Computed values

## bare AlN(10-10), surface Al atom (bonded to 3 N, and to F of the adsorbate; 0.1 Å above the adsorbate-free surface's top heavy atom) beside reacted hexafluoroacetylacetone (enol) (split into C5H2F5O2 (on Al and N) and F (on Al)), coverage 1.08 per nm²
r²SCAN ΔSCF on r²SCAN+rVV10 geometries results
remark: its lab check passed, but had no case like this; its calibration, in a metal, may not carry over; other products may be lower
Al 2p3/2 core-level binding energy (CLBE, from the surface's pre-adsorption vacuum level, aligned to one measured peak): 77.47 eV